DFT results

- TeO3 (R-3c), +2.4% biaxial strain in the (0001) plane: DFT (PBEsol) E(ε) − E(0) 4.680 meV/atom, mean in-plane normal stress in the tension-positive convention 2.801 GPa
- LaBaS2F (P4/nmm, No. 129), (100) plane strained biaxially by +1%: DFT (r2SCAN) E(ε) − E(0) 1.573 meV/atom, mean in-plane normal stress in the tension-positive convention 0.965 GPa
- plumbous chloride (PbCl2) (P21/m, No. 11), +1.5% biaxial strain parallel to (100), zero out-of-plane strain: LAK E(ε) − E(0) 2.252 meV/atom, mean in-plane normal stress in the tension-positive convention 0.861 GPa
- CaFe2O4-type strontium indium oxide, (001) plane strained biaxially by +1.6%: DFT (PBEsol) E(ε) − E(0) 4.916 meV/atom, mean in-plane normal stress in the tension-positive convention 3.642 GPa
- Cu3TaS2Te2 (Cmm2), +3% uniaxial strain along [010], other dimensions held: DFT (r2SCAN) E(ε) − E(0) 4.328 meV/atom, σ_uniaxial (tensile > 0) 1.924 GPa
- antiperovskite PbSr3O (Pm-3m, No. 221), (110) plane strained biaxially by +2%: AM05 E(ε) − E(0) 6.974 meV/atom, mean in-plane normal stress in the tension-positive convention 2.009 GPa
- In5PAs4 (I-4m2, No. 119), +2.4% biaxial strain parallel to (001), zero out-of-plane strain: DFT (r2SCAN) E(ε) − E(0) 12.47 meV/atom, mean in-plane normal stress in the tension-positive convention 2.804 GPa
- Zn3Be2Se4Te (R3m, No. 160), (11-20) plane strained biaxially by -3%: DFT (PBEsol) E(ε) − E(0) 16.18 meV/atom, mean in-plane normal stress in the tension-positive convention -4.134 GPa
- β-triberyllium dinitride, (0001) plane strained biaxially by +2.4%: DFT (PBEsol) E(ε) − E(0) 13.29 meV/atom, mean in-plane normal stress in the tension-positive convention 12.47 GPa
- Ge3SeTe2 (P3m1, No. 156), +2.4% biaxial strain parallel to (0001), zero out-of-plane strain: DFT (r2SCAN) E(ε) − E(0) 10.64 meV/atom, mean in-plane normal stress in the tension-positive convention 2.539 GPa
- Pb3SnSTe3 (R3m), -2% uniaxial strain along [0001]: AM05 E(ε) − E(0) 1.668 meV/atom, σ_uniaxial (tensile > 0) -0.842 GPa
- Al2GaP2Sb (I-4m2, No. 119), -3.6% uniaxial deformation along [001], cell otherwise fixed: vdW-DF-cx E(ε) − E(0) 10.34 meV/atom, σ_uniaxial (tensile > 0) -3.927 GPa
- beta-gallium sesquioxide (C2/m, No. 12), -2.4% uniaxial strain parallel to [100]: GFN1-xTB (tight binding) E(ε) − E(0) 1.999 meV/atom, σ_uniaxial (tensile > 0) -2.422 GPa
- B3 beryllium selenide, (110) plane strained biaxially by -0.8%: DFT-LDA E(ε) − E(0) 1.371 meV/atom, mean in-plane normal stress in the tension-positive convention -1.538 GPa
- MgHgZnSe3 (P3m1), -1% biaxial strain in the (11-20) plane: r²SCAN+D4 E(ε) − E(0) 1.385 meV/atom, mean in-plane normal stress in the tension-positive convention -0.854 GPa
- AlB2PAs2 (Imm2), +2% uniaxial strain along [010]: DFT (r2SCAN) E(ε) − E(0) 4.368 meV/atom, σ_uniaxial (tensile > 0) 4.433 GPa
- Sr3CaS4 (P4/mmm, No. 123), (100) plane strained biaxially by +1.5%: DFT-LDA E(ε) − E(0) 4.165 meV/atom, mean in-plane normal stress in the tension-positive convention 1.727 GPa
- InSiTe3 (P-31m, No. 162), -2.4% uniaxial deformation along [1-100], cell otherwise fixed: r²SCAN+D3(BJ) E(ε) − E(0) 4.900 meV/atom, σ_uniaxial (tensile > 0) -2.160 GPa
- magnesium aluminium oxide spinel (Fd-3m, No. 227), +2.4% uniaxial deformation along [111], cell otherwise fixed: MACE-MPA-0 (machine-learned potential) E(ε) − E(0) 6.282 meV/atom, σ_uniaxial (tensile > 0) 8.501 GPa
- AlAgCo2 (P3m1, No. 156), +2% uniaxial deformation along [1-100], cell otherwise fixed: EAM (force field) E(ε) − E(0) 3.384 meV/atom, σ_uniaxial (tensile > 0) 3.806 GPa
- CdZnAt4 (P2221, No. 17), under +1.8% shear between [010] and [001]: PET-MAD-S 1.6 (machine-learned potential) (remark: doubtful: it relaxed to a cell whose proportions differ from the given one's by over 8%) E(ε) − E(0) 0.233 meV/atom, shear stress 0.116 GPa
- ZnMgO2 (R3m, No. 160), -3% uniaxial strain parallel to [11-20]: DFT (r2SCAN) E(ε) − E(0) 4.639 meV/atom, σ_uniaxial (tensile > 0) -4.210 GPa
- Al2NP (Pmn21, No. 31), (001) plane strained biaxially by +3%: rMS-RPBEl E(ε) − E(0) 22.38 meV/atom, mean in-plane normal stress in the tension-positive convention 7.736 GPa
- Ba3Sb2O8 (R-3m, No. 166), (0001) plane strained biaxially by +1.2%: PET-OMat-S (machine-learned potential) E(ε) − E(0) 1.457 meV/atom, mean in-plane normal stress in the tension-positive convention 1.038 GPa